DFT results

## Hg8STe7 (space group F-43m)
r2SCAN+rVV10 results
volume per atom: 33.5 Å^3/atom

## AgGa15Bi8P8 (space group C2)
r2SCAN+rVV10 results
total magnetic moment per atom: 0.00 μB per atom

## BiOS(103) surface (space group I4/mmm)
r2SCAN+D4 results
specific surface energy: 0.66 J/m²

## Er4PSe3 (space group Cmmm)
r²SCAN results
K0: 88 GPa

## Y2NiAlGe5 (yttrium nickel aluminum germanide) (space group Amm2), (010) surface, nonmagnetic calculation
r²SCAN results
work function Φ: 4.18 eV

## Sm3NiSi2 (space group Pnma)
r²SCAN results
minimum swap energy ΔE_swap over pairs of unlike atoms: 1.20 eV

## K2MnV2O7 (potassium manganese vanadium oxide) (space group P-42_1m)
r2SCAN+U results
volume per atom: 17.1 Å^3/atom

## TiMo3As4 (titanium molybdenum arsenide) (space group Pm)
r2SCAN+rVV10 results
density: 8.08 g/cm³
E_compound − E_competing phases: 20 meV/atom
cohesive energy: 4.89 eV/atom
density of states at the Fermi energy: 0.61 per eV per atom

## intermetallic Y31RhAg32 (space group Im-3m)
LDA results
K0: 84 GPa

## NOZr3(0001) surface (space group R-3)
the study of a molecule's splitting in DFT (r2SCAN, on a path from the gas that only a learned potential relaxed) results
remark: on (0001)
Ea(H2(g) dissociative adsorption, r2SCAN): 0 eV

## Ba2MgBr6 (barium magnesium bromide) (space group P2_1/c), (10-4) surface
r2SCAN+rVV10 results
specific surface energy: 0.35 J/m²

## MnNi4Zn3 (space group R-3m), (01-18) surface
r²SCAN results
work function Φ: 4.70 eV

## Ca2(O2)F2 (space group C2/m)
G0W0 from r2SCAN results
one-shot GW band gap: 7.53 eV

## Cu2O (space group Pn-3m), B on O's site
r2SCAN, against HSE06's band edges results
donor ionization energy: 1.00 eV
acceptor ionisation energy (EA − EV): 1.42 eV
depth of the defect's deepest level from the nearer band edge: 1.00 eV

## SrZnSe2 (strontium zinc selenide) (space group I-42d)
r2SCAN+rVV10 results
density: 4.98 g/cm³
E_compound − E_competing phases: 154 meV/atom
cohesive energy: 3.71 eV/atom

## LaAu4Ge2 (lanthanum gold germanide) (space group Cmmm), (041) surface
r²SCAN results
specific surface energy: 0.74 J/m²

## Tl3YS3 (space group P21/m)
r2SCAN+rVV10 results
K0: 24 GPa

## Sr3Al2As4 (strontium aluminum arsenide) (space group C2/c)
HSE06 results
calculated minimum direct band gap: 1.78 eV
calculated SOC-corrected band gap: 1.75 eV

## AsBePSi (space group Cc), start: r²SCAN
GW (G0W0 from r2SCAN) results
calculated band gap Eg: 1.98 eV

## monoclinic AlNbO4 (space group C2/m)
r2SCAN+rVV10 results
electron density-of-states effective mass: 3.30 m_e
m*_DOS,h: 6.26 m_e
minimum interband spacing to the next-higher band over near-edge electron states: 0.35 eV
minimum directional electron effective mass: 0.69 m_e
magnitude of the exchange splitting of the conduction band edge: 0.00 eV
interband spacing to the next-higher band at the electron band edge: 0.51 eV

## intermetallic Ta2Au (space group P4_2/mnm)
r²SCAN results
K0: 219 GPa

## intermetallic LiPd6Pt (space group Fm-3m)
r²SCAN results
remark: the magnetic order is undecided
total magnetic moment per atom: 0.14 μB per atom

## MgZrO3 (magnesium zirconium oxide) (space group R3c)
DD-r2SCANH with spin-orbit coupling results
DD-r2SCANH minimum direct gap minus fundamental gap: 0.00 eV

## Ca3Co16GaO32 (calcium cobalt gallium oxide) (space group P1)
r2SCAN+U results
density: 4.71 g/cm³
E_compound − E_competing phases: 85 meV/atom